Task: estimate the DFT (r2SCAN) result for an In atom (bonded to 5 O; to 6 O without the defect; 2.55 Å from the defect) at an O vacancy (charge +2; the missing O was bonded to 2 In and 1 Ga; nearest metals In at 2.6 Å, In at 2.6 Å, Zn at 2.8 Å, In at 2.9 Å and Ga at 3.1 Å) in InGaZnO<sub>4</sub> (amorphous, quench rate = 270 K/ps) (remark: not checked against measurements; a learned potential made the glass; without the cell's charged background, about 0.2 eV higher per unit of positive charge; with the core hole its sign may differ).
Answer: initial-state In 1s core-level shift (CLS) from the mean In binding energy in the defect-free film 0.41 eV and In 1s binding energy shift without final-state effects, relative to the same atom in the absence of the defect 0.25 eV

Task: estimate the r2SCAN+rVV10 result for CH3F adsorbed on amorphous SiO2 with 4.1 OH per nm² (coverage 0.69 per nm², intact) (remark: one small patch, and a learned potential made the glass; the surface is metastable, as it has a lower form).
Answer: deformation energy of the substrate 0.11 eV, ΔE<sub>def</sub> of the adsorbate 0.01 eV, adsorbate-surface interaction energy E<sub>int</sub> at the adsorbed geometry -0.65 eV, non-local dispersion part of the adsorption energy -0.13 eV, adsorption ΔZPE 0.03 eV and largest harmonic wavenumber of the adsorbed species 3168 1/cm